Within r2SCAN+U, CaTiSn(PO₄)₃ (R3c) is found to have a V_zz(Ca) of -4.67 ×10²¹ V/m², an EFG asymmetry parameter η at the Ca site of 0.00, an abs(C_Q) for Ca of 4.61 MHz, a position of the highest-frequency peak in the calcium NQR spectrum of 0.988 MHz, a V_zz(Ti) of -9.42 ×10²¹ V/m² and an EFG asymmetry parameter η at the Ti site of 0.00.
the potassium magnesium rhodium chloride KMgRhCl₆ (P312) was studied in r2SCAN+rVV10, where its V_zz(K) equals -1.54 ×10²¹ V/m², its EFG asymmetry parameter η at the K site equals 0.00, its abs(C_Q) for K equals 2.24 MHz, its position of the highest-frequency peak in the potassium NQR spectrum equals 1.12 MHz, its V_zz(Mg) equals 0.30 ×10²¹ V/m² and its EFG asymmetry parameter η at the Mg site equals 0.00.
Within r2SCAN+U, FeBO3 (P63/mmc) is found to have a V_zz(O) of -9.79 ×10²¹ V/m², an EFG asymmetry parameter η at the O site of 0.41, an abs(C_Q) for O of 6.06 MHz and a position of the highest-frequency peak in the oxygen NQR spectrum of 1.76 MHz.
Within r2SCAN+U, the ytterbium copper iron oxide YbCu₃Fe₄O₁₂ (Im3̄) is found to have a V_zz(Cu) of -13.0 ×10²¹ V/m², an EFG asymmetry parameter η at the Cu site of 0.31, an abs(C_Q) for Cu of 69.2 MHz, a position of the highest-frequency peak in the copper NQR spectrum of 35.1 MHz, a V_zz(Fe) of -0.99 ×10²¹ V/m² and an EFG asymmetry parameter η at the Fe site of 0.30.